Calculated properties

According to r2SCAN, Ni₂Si₃Zr (#139) has a bulk modulus of 173 GPa.